{"compound": "Mg2Pd", "space_group": "I4/mcm", "method": "GGA-PBEsol", "bulk modulus B_0 [GPa]": 65}
{"compound": "Ni6ZnGa8", "space_group": "R-3", "method": "GGA-PBEsol", "wavenumber of the lowest-lying optical phonon at the Brillouin zone centre (negative if imaginary) [cm-1]": 80.68}